Calculated properties

1. trigonal Ge1 Se3 Sr2 (space group P-3m1): r2SCAN (remark: doubtful) harmonic average of the effective mass of holes over crystal directions 0.993 m₀
2. Sr2PbO4 (space group P21/m): HSE06 (remark: doubtful) harmonic average of the effective mass of holes over crystal directions 3.179 m₀
3. monoclinic Se1 Sr5 Te4 (space group C2/m): r2SCAN harmonic average of the effective mass of holes over crystal directions 0.405 m₀, isotropic shear modulus μ (Hill approximation) 23.59 GPa, Hill Young's modulus EH 58.18 GPa, largest normal-mode wavenumber at the simulation cell's Brillouin-zone center 144.0 cm^-1, ν (Hill average) 0.233, polycrystalline longitudinal sound velocity 3.798 km/s
4. orthorhombic Be4 O3 S1 (space group Amm2): HLE16 harmonic average of the effective mass of holes over crystal directions 0.576 m₀
5. Ca2Cu4Te3Se (space group Cm): mBJ harmonic average of the effective mass of holes over crystal directions 0.377 m₀
6. CsRbH4P2 (space group Pm): LDA (remark: doubtful) harmonic average of the effective mass of holes over crystal directions 0.863 m₀
7. trigonal Cs1 F6 K1 Pb1 (space group P3m1): vdW-DF-C09 (remark: doubtful) harmonic average of the effective mass of holes over crystal directions 4.359 m₀
8. cubic Al1 Hf1 Ir1 Os1 (space group F-43m): PBEsol (remark: doubtful: the gap is so narrow that the bands may be inverted) harmonic average of the effective mass of holes over crystal directions 0.101 m₀
9. TaNbO2I4 (space group Cm): rVV10 (remark: doubtful) harmonic average of the effective mass of holes over crystal directions 2.047 m₀
10. monoclinic Bi1 Sb1 Se6 Y2 (space group Pm): PBEsol harmonic average of the effective mass of holes over crystal directions 0.667 m₀, isotropic shear modulus μ (Hill approximation) 24.28 GPa, Hill Young's modulus EH 63.40 GPa, ν (Hill average) 0.306, polycrystalline longitudinal sound velocity 3.708 km/s
11. tetragonal Cd4 Hg1 S5 (space group I-4m2): PBEsol harmonic average of the effective mass of holes over crystal directions 0.216 m₀, isotropic shear modulus μ (Hill approximation) 17.27 GPa, Hill Young's modulus EH 47.37 GPa, c11 90.60 GPa, c12 38.61 GPa
12. post-aragonite strontium carbonate (space group Pmmn): PBEsol (remark: doubtful) harmonic average of the effective mass of holes over crystal directions 1.612 m₀
13. orthorhombic Cl7 Rb1 Sc2 (space group Cmmm): r2SCAN (remark: doubtful) harmonic average of the effective mass of holes over crystal directions 2.158 m₀
14. Be2Zn4S2TeSe3 (space group C2): r2SCAN harmonic average of the effective mass of holes over crystal directions 0.359 m₀, largest normal-mode wavenumber at the simulation cell's Brillouin-zone center 513.0 cm^-1, enthalpy of mixing ΔH_mix from the Imm2 end members BeZn2SSe2 and BeZn2STe2 8.549 meV/atom
15. orthorhombic Ba2 Mg1 P2 (space group Cmc21): r2SCAN harmonic average of the effective mass of holes over crystal directions 0.568 m₀
16. monoclinic Hf1 N4 Zr2 (space group Cm): LDA (remark: doubtful) harmonic average of the effective mass of holes over crystal directions 0.693 m₀